DFT results

We ran ωB97M-V/SMD//B3LYP-D4 on the third transition state for Ge–Si bond cleavage in Ge(SiH3)(OH)2-SiH3 (SiGe cluster model) by HF in water (6 further explicit waters, etchant at 1 mol/L, associative path; at this point: 2 H transfers) and found that its intrinsic atomic orbital partial charge on the central germanium atom is 1.38 e and its IAO charge on the leaving Si is -0.04 e.
When the third transition state in the aqueous cleavage of the Ge-Si bond of Ge(SiH3)(OH)F-SiH3 (a cluster model of SiGe) by water (3 further explicit waters, in pure water, associative path; at this point: 2 H transfers) is calculated with ωB97M-V/SMD//B3LYP-D4, the intrinsic atomic orbital partial charge on the central germanium atom is 1.37 e and the IAO charge on the leaving Si is -0.07 e.
We ran ωB97M-V/SMD//B3LYP-D4 on the second intermediate in the aqueous cleavage of the Ge-Si bond of Ge(OH)3-SiH3 (a cluster model of SiGe) by OH⁻ with N(CH3)4⁺ (3 further explicit waters, etchant at 1 mol/L, its parts already together, associative path; at this point: with the bond broken and a new group on the center) and found that its intrinsic atomic orbital partial charge on the central germanium atom is 1.77 e and its IAO charge on the leaving Si is -0.27 e.
When the third transition state in the aqueous cleavage of the Ge-Ge bond of Ge(OH)2-Ge on an edge of a ten-atom cage cut from germanium and capped with H, as on a (100) face (a cluster model of germanium) by OH⁻ (3 further explicit waters, etchant at 1 mol/L, associative path; at this point: H transfer) is calculated with ωB97M-V/SMD//B3LYP-D4, the intrinsic atomic orbital partial charge on the central germanium atom is 1.34 e and the IAO charge on the leaving Ge is -0.15 e.